Calculated properties

MgZn₂O₃ [Pmm2, no. 25], S on the O site (site 4 of 4), site fraction 1/24; DFT (PBE); lattice parameter a 3.302 angstrom; length of lattice vector b 9.890 angstrom; c-axis lattice parameter 4.614 angstrom; average distance from the impurity site to the 4 nearest atoms 2.311 angstrom; atomic volume change ΔΩ/Ω_0 2.362 %
GeSiCSn [P3m1, no. 156], neutral vacant Sn site, supercell size: 36 atoms; DFT (PBEsol); electronic density of states near the Fermi level (within about 0.4 eV) 0.199 states/eV per atom
HfTiSi₂(010) slab [Pmc2₁, no. 26], 15.4 Å thick; DFT-LDA (remark: doubtful: it includes the strain energy of another functional's geometry); surface formation energy 2.90 J m-2
ZrSi2 [Cmcm], (001) surface, 3.7 Å film; r2SCAN meta-GGA; work function Φ 4.15 eV; vs experiment: ZrSi2 (Cmcm): work function = 3.9 eV (approximate mid-value of reported values)
α-berlinite (AlPO₄); r2SCAN meta-GGA (remark: doubtful); hole effective mass (harmonic mean over directions) 3.928 m_e
ZnCd₃Se₄ [I4̄2m, no. 121], freestanding sheet, 1-layer slab; PBE+D3(BJ); cleaving energy 0.47 J m-2
CdHgSSe [P3m1, no. 156]; DFT-LDA; atomic volume 25.8 Å^3/atom
LiNiAl2 [Fm-3m], neutral Ni vacancy, 32-atom cell; DFT (PBEsol); electronic density of states near the Fermi level (within about 0.4 eV) 0.252 states/eV per atom
Ni₆CdHg₂Pb₃ [P6̄m2, no. 187]; DFT (PBEsol) (remark: doubtful: it includes the strain energy of another functional's geometry); mixing enthalpy with respect to P6̄m2 Ni₂CdPb and P6̄m2 Ni₂HgPb -1.570 meV atom⁻¹
ε-Cu₃Sn(100) slab [Pmmn, no. 59], 6.4 Å thick; PET-MAD-S 1.6 (machine-learned potential); surface formation energy 1.06 J m-2
VMnP(100) slab [P4/nmm, no. 129], 8.7 Å thick; DFT (PBEsol) (remark: doubtful); electronic density of states near the Fermi level (within about 0.2 eV) 0.883 states/eV per atom; electron spin polarization in an energy window around E_F -3.26 %; maximum site-projected spin moment 2.938 Bohr magnetons
NaAlTe₂ [Amm2, no. 38]; DFT-LDA; electronic density of states near the Fermi level (within about 0.4 eV) 0.354 states/eV per atom
Al₂GaAs₃ [P1, no. 1]; DFT (PBE); hole effective mass (harmonic mean over directions) 0.206 m_e
Mn3Sn [P63/mmc], (0001) surface, 6.5 Å film; DFT (PBE); work function Φ 4.37 eV
tetragonal Fe2B [I4/mcm]; r2SCAN+rVV10; net magnetic moment μ 1.48 μB/atom; vs experiment: saturation moment per atom = 1.28 μB (Al2Cu type, bulk magnetic measurements)
B₂NP(112̄0) slab [R3m, no. 160], 4.3 Å thick; vdW-DF-cx (remark: doubtful: it includes the strain energy of another functional's geometry); surface formation energy 1.35 J m-2